Calculated properties

LiMg2Hg2AlS6 (space group P1) by r²SCAN+rVV10 -> calculated least direct gap 2.06 eV
Mo3VSn3SbO16 (space group Pm) by r2SCAN -> energy above competing phases 91 meV/atom
CdSiN2 (space group Pna21) by HSE06 -> calculated band gap 2.85 eV
ordered Mg0.5Zn0.5Te (space group I-42d) by r2SCAN -> calculated least direct gap 2.41 eV, calculated band gap with spin-orbit coupling 2.16 eV
Ga4CoTiGe (space group P4/mmm) by r2SCAN -> net magnetic moment 0.00 μB/atom
Ag3NbSe4 (space group P-43m) by HSE06 -> calculated band gap 2.18 eV
CuBa10B5N12 (space group C2/m) by r²SCAN+rVV10, harmonic -> lowest optical phonon at Γ (negative if imaginary) by r2SCAN 10 cm⁻¹, highest phonon at Γ without the LO shift by r2SCAN 1724 cm⁻¹, most imaginary phonon (negative, or 0 if there is none) by r2SCAN 0 cm⁻¹, top of the phonon spectrum by r2SCAN 1731 cm⁻¹, mean phonon frequency by r2SCAN 353 cm⁻¹, ratio of the lowest phonon gap's upper edge to its lower (1 if there is no gap) by r2SCAN 1.58
CuCa3Sr3Li8P3N12 (space group P21) by HSE06 -> volume 12.2 Å³/atom
U4Zr5C9 (space group I4/mmm) by PBEsol -> formation energy -0.56 eV/atom
Cu4NiPt4IrTe11I4 (space group C2/m) by r²SCAN+rVV10 -> largest atomic moment 0.37 μB, lead of parallel spins over the best other order -11 meV per magnetic atom
Mg34SiTe36 (space group P-4m2) by r²SCAN+rVV10 -> bulk modulus 36 GPa
ordered Mg0.5Zn0.5Se (space group P-4m2) by r2SCAN -> formation energy -1.15 eV/atom